Calculated properties

Task: estimate the LDA result for InGaAl2Sb4 (space group P-4m2).
Answer: ΘD (elastic) 258.9 K

Task: estimate the rVV10 result for Sn2Pt2S6TeSe (space group Cm).
Answer: K0 42 GPa